Ti2IrO6 (P42/mnm), neutral O vacancy, O-rich
functional: PBEsol
energy of formation: 3.1 eV

Hf<sub>3</sub>Mg<sub>2</sub>Li<sub>2</sub>N<sub>6</sub> (P3m1, no. 156), neutral vacancy on the N sublattice, N-rich
functional: r2SCAN
energy of formation: 2.0 eV

AlGa<sub>15</sub>Ir<sub>14</sub>Co (R3m, no. 160), neutral vacancy on the Ir sublattice, Ir-rich
functional: r2SCAN
energy of formation: 0.2 eV

Li7Zr4N7 (P3m1), neutral N vacancy, N-rich
functional: r2SCAN
energy of formation: 3.7 eV

AuLa<sub>2</sub>Sb<sub>4</sub> (P-4m2, no. 115), neutral vacancy on the Sb sublattice, Sb-rich
functional: r2SCAN
energy of formation: 1.1 eV

Be4ThN4 (Cmmm), neutral N vacancy, N-rich
functional: r2SCAN
energy of formation: 3.7 eV

Cu3TaTe4 (P-43m), neutral Te vacancy, Te-rich
functional: r2SCAN+rVV10
energy of formation: 3.9 eV

K3WS4 (Pnma), neutral S vacancy, S-rich
functional: r2SCAN
energy of formation: 3.3 eV